am-InGaZnO4 with a surface OH concentration of 6.9 per nm², I atom (bonded to In of the surface; accepting 2 H bonds from O) of reacted SiH2I2 (split into SiH2 (on O), I (on Zn) and I (on In)), surface coverage 0.86 nm⁻²; r2SCAN on r2SCAN+rVV10 geometries (remark: one small patch, and a learned potential made the glass; the surface is metastable, as it has a lower form; other products may be lower); Bader charge of I (ground state) -0.48 e; Bader charge of I (with the core hole, counting its charge) 0.16 e; adsorbate's gain of Bader electrons with the core hole (which overstates the charge transfer) 0.31
reaction Mo(N(CH3)2)4* + H* → Mo(N(CH3)2)3* + HN(CH3)2* on Si-terminated tetragonal MoSi2(112); harmonic transition-state theory on r2SCAN+rVV10//rev-vdW-DF2 (remark: the same calculation in rev-vdW-DF2 missed its lab check on barriers; the path may rise further; only an estimate, as no saddle converged); log10 of the forward rate constant in s⁻¹ (200 °C, per site at unit coverages) 2.4; log10 of the forward rate constant in s⁻¹ (300 °C, per site at unit coverages) 3.8; log10 of the forward rate constant in s⁻¹ (400 °C, per site at unit coverages) 4.8; log10 of the backward rate constant in s⁻¹ (300 °C, per site at unit coverages) -24.9
bare Ir(111), Cl atom (in Cl2In; bonded to In) of reacted InCl3 (split into Cl2In (on Ir) and Cl (on Ir)), coverage 0.98 per nm²; r2SCAN ΔSCF on r2SCAN+rVV10 geometries (remark: not checked against measurements; other products may be lower); initial-state part of the Cl 2p3/2 shift (relative to Cl bonded to In in gaseous InCl3, after adding the adsorbate-free surface's work function) -0.49 eV
one Ag-for-Al substitution 5.8 Å deep in RuAl(100) with Al termination; rev-vdW-DF2; height of Ag above the clean surface's top atoms -5.77 Å; displacement of Ag from the lattice site 0.02 Å; distance from Ag to the nearest Ru 2.63 Å; distance from Ag to the nearest Al 2.98 Å; Bader charge of Ag -0.19 e; largest displacement of a host atom 0.06 Å
a-In–Ga–Zn–O with cation ratio In:Ga:Zn = 2:1:1, O atom (bonded to 2 In and 1 Ga at 1.93 to 2.17 Å), quenched sample no. 1, free of defects; HSE06 on r2SCAN geometries (remark: such values missed their lab check; a learned potential made the glass); quadrupole coupling C_Q of ¹⁷O 3.07 MHz
V3GeN (Cmcm), r²SCAN geometry, a < c < b setting; PBEsol + Boltzmann transport with a constant mean free path (remark: not checked against measurements; a lower, magnetic state may exist); transverse orbital magnetoresistance Δρ/ρ (averaged over three axes, with field times mean free path at 100 T nm) 1.8 %; transverse orbital magnetoresistance Δρ/ρ (averaged over three axes, with field times mean free path at 1000 T nm) 37 %; longitudinal orbital magnetoresistance Δρ/ρ (averaged over three axes, with field times mean free path at 100 T nm) 0.80 %; longitudinal orbital magnetoresistance Δρ/ρ (averaged over three axes, with field times mean free path at 1000 T nm) 15 %
tetragonal (P42/nmc) phase of Hf0.5Zr0.5O2 doped with Ba on 3.12% of cation sites, with 1.56% of the O sites vacant for charge compensation, in-plane lattice fixed to the polar phase's (111) plane at -2% biaxial strain, most stable orientation of this phase, one Zr16Hf15BaO63 special quasirandom structure; DFT-LDA (remark: not checked against measurements; the tetragonal cell is distorted, and is tetragonal only on average); mean optical permittivity 5.32
gas-phase ligand-exchange reaction NbF5 + Al(C2H5)3 → Nb(C2H5)F4 + Al(C2H5)2F; ωB97X-D3(BJ); reaction entropy at 298 K and 1 bar 21.3 J/(mol K); zero-point contribution to the reaction enthalpy 2.2 kJ/mol
amorphous SiCN:H with a hydrogen content of 39 at.% (simulation cell Si36N22C28H54), reaction Si-CH3 + H2O → Si-OH + CH4 of one molecule with one Si-CH3 bond, initial state with the molecule next to the bond, one site chosen for a low-lying TS, bond length 1.86 Å, attacked Si neighbors: 3 N + 1 C, leaving C neighbors: 3 H + 1 Si, angles to the bond: 109°, 112°, 113°; r2SCAN+rVV10 (remark: the glass is a bond-switching model); Bader charge of the attacked Si 3.03 e; Bader charge of the leaving C -0.72 e; Bader charge of the molecule's O -1.23 e; Bader charge of the transferred H 0.60 e
aqueous cleavage of the Si-C bond of Si(OH)3-CH2NH2 (a cluster model of a low-k film, as made or after a plasma) by acid hydrolysis with H3O⁺, plus 3 explicit H2O, etchant conc. 1 M, proceeding associatively; ωB97M-V/SMD//B3LYP-D4 (remark: this method missed its lab check); Gibbs energy of the reactant complex relative to the separated reactants (25 °C) -41.7 kJ/mol; Gibbs energy of the first transition state relative to the separated reactants (Si-O forms, 25 °C) -3.5 kJ/mol; Gibbs energy of the intermediate relative to the separated reactants (adduct, 25 °C) -3.6 kJ/mol; Gibbs energy of the second transition state relative to the separated reactants (Si-C breaks and 2 H transfers, 25 °C) 117.9 kJ/mol; Gibbs energy of the product complex relative to the separated reactants (25 °C) -151.2 kJ/mol
Rh on Mo's site in free-standing monolayer 2H-MoTe2; r2SCAN+rVV10 (remark: a lower bound, as the guest's own compounds aren't counted; not checked against measurements); formation energy when neutral (Mo-rich, with Rh from fcc Rh) 1.23 eV; formation energy when neutral (Te-rich, with Rh from fcc Rh) 0.57 eV
gaseous W(CO)4, name: tetracarbonyltungsten; PBE0-D3(BJ)//ωB97X-D3(BJ) (remark: not checked against measurements); vertical ionization energy 8.32 eV; adiabatic ionization energy 8.23 eV; vertical electron affinity 1.85 eV; adiabatic electron affinity 2.03 eV; anion vertical detachment energy 2.12 eV
α-cristobalite SiO2(101) with 4.9 Si-H per nm², reaction Si-H* + aniline → Si-NHPh* + H2, 1.63 nm² cell, gas at 10 Pa; transition-state theory on rev-vdW-DF2//r2SCAN+rVV10 (remark: this method missed its lab check on sticking probabilities); log10 of the net rate per site in s⁻¹, ignoring competing reactions (150 °C) -17.5; log10 of the net rate per site in s⁻¹, ignoring competing reactions (250 °C) -14.2; log10 of the net rate per site in s⁻¹, ignoring competing reactions (350 °C) -12.0; log10 of the net rate per site in s⁻¹, ignoring competing reactions (450 °C) -10.4
the reaction AlH(CH3)2Cl* + Ir(CO)3* → Ir(CH3)(CO)3* + AlH(CH3)Cl* on Al/Ir-terminated IrAl(110); harmonic transition-state theory on r2SCAN+rVV10//rev-vdW-DF2 (remark: the same calculation in rev-vdW-DF2 missed its lab check on barriers; a bond is so stretched that an adsorbate may be little more than its pieces); log10 of the forward rate constant in s⁻¹ (200 °C, per site at unit coverages) -3.9; log10 of the forward rate constant in s⁻¹ (300 °C, per site at unit coverages) -0.8; log10 of the forward rate constant in s⁻¹ (400 °C, per site at unit coverages) 1.3; log10 of the backward rate constant in s⁻¹ (300 °C, per site at unit coverages) -2.9
tetragonal (P42/nmc) ZrO2 with Sr on 3.12% of the cation sites and compensating vacancies on 1.56% of the O sites, clamped to the polar phase's (111) plane at +2% biaxial strain, in its own lowest orientation, one quasi-random Zr31SrO63 cell; r2SCAN+rVV10 (remark: the tetragonal cell is distorted, and is tetragonal only on average); mean Bader charge of Sr 1.60 e; mean Bader charge of Zr 2.69 e; mean Bader charge of O -1.35 e
gas-phase bond fission of ZrH2 yielding ZrH + H; B2GP-PLYP-D3(BJ)//ωB97X-D3(BJ) (remark: not checked against measurements; a ground state's spin is unsure); bond dissociation energy at 0 K 2.99 eV
gas-phase dissociative electron attachment e⁻ + InH2(OSiMe3) → InH(OSiMe3)⁻ + H; B2GP-PLYP-D3(BJ)//ωB97X-D3(BJ) (remark: not checked against measurements); thermochemical threshold energy at 0 K 0.81 eV
Mo(110) surface, no adsorbates or surface termination groups, reaction AlHMe2 → AlMe2* + H* (dissociative adsorption), 1.12 nm² slab cell; r2SCAN+rVV10 (remark: not checked against measurements); adsorption energy before reaction (negative if bound) -2.87 eV; reaction energy (from the separated reactants to the product) -2.92 eV
Cu (111), bare, Hf(NO3)4 adsorbed on a full inhibitor layer of acetic acid (bound by AcOH → C2H3O2* + ½ H2; 6.7 per nm²), supercell area 1.48 nm², p_gas = 10 Pa; transition-state theory on optB88-vdW//r2SCAN+rVV10 (remark: not checked against measurements; the adsorbed precursor has a lower state, perhaps behind a barrier; with estimated vibrations); log10 of the equilibrium fractional coverage by the intact molecule, ignoring reactions (250 °C) -7.1
acidic hydrolysis of [B(OH)F2-F]⁻ at the B-F bond by H3O⁺(aq), dissociative mechanism, 3 additional explicit waters, etchant concentration 1 mol/L; r2SCAN-D4/SMD//B3LYP-D4 (remark: this method missed its lab check; rough, as its top isn't a saddle); Gibbs energy barrier at 25 °C (largest rise from the reactants or any minimum reached first) 65.7 kJ/mol; log10 of the Eyring rate per bond in s⁻¹ (25 °C, 1 mol/L of etchant) 1.3
the reaction CH3CH2C(O)CHCCHCHCH* + O* → CH3CHC(O)CHCCHCHCH* + OH* on Ru(0001); harmonic transition-state theory on RPBE//rev-vdW-DF2 (remark: the barrier may be too low, as DFT didn't follow the whole path); log10 of the forward rate constant in s⁻¹ (200 °C, per site at unit coverages) 2.2; log10 of the forward rate constant in s⁻¹ (300 °C, per site at unit coverages) 4.1; log10 of the forward rate constant in s⁻¹ (400 °C, per site at unit coverages) 5.4; log10 of the backward rate constant in s⁻¹ (300 °C, per site at unit coverages) 7.3
Cu_i in a-SiCN:H ([H] = 39 at.%), net charge +2, mean of per-cell minimum-energy sites; DFT (r2SCAN) (remark: this method missed its lab check; the glass is a bond-switching model; an electronic state is unsure); distance from Cu to its nearest atom 1.78 Å
otherwise H-terminated Si(001)-(2×1), reaction SiH3Cl(g) → SiH3* + Cl* (dissociative adsorption) at the two atoms of one dimer (bare Si and bare Si), 2.36 nm² slab cell; transition-state theory on RPBE//r2SCAN+rVV10 (remark: r2SCAN+rVV10 missed its lab check on barriers); log10 of the rate of crossing the barrier in s⁻¹ (from the gas at 1 Torr, per free site, 400 °C) -0.6; log10 of the rate of crossing the barrier in s⁻¹ (from the gas at 1 Torr, per free site, 600 °C) 0.0; log10 of the rate of crossing the barrier in s⁻¹ (from the gas at 1 Torr, per free site, 800 °C) 0.4; log10 of the rate of crossing the barrier in s⁻¹ (from the gas at 1 Torr, per free site, 1000 °C) 0.8
gaseous C4H2, name: butadiyne; PBE0-D3(BJ)//ωB97X-D3(BJ) (remark: not checked against measurements; the ion is at best metastable); anion vertical detachment energy 0.96 eV